According to PBEsol, Si substituting for Ga in Y2GaTe in C2/c (1 in 10) has a substitution energy of -0.46 eV.